Calculated properties

crystal & symmetry & method & result \\
\hline
ScMg3B8 & P6/mmm & DFT (r2SCAN) & bulk modulus 161 GPa \\
CdZnSiAs$_{2}$S (110) & Cmc2$_{1}$, No. 36 & DFT (r2SCAN) & surface energy 0.5 J/m2 \\